Computed values

crystal, system, functional, EA [eV]
(010) beta-SnB4O7 surface, "terminated by Sn (out of SnB2), with 2 O, 2 B (out of SnB2) and O beneath, from the bulk band edges", DFT-HSE06, 0.85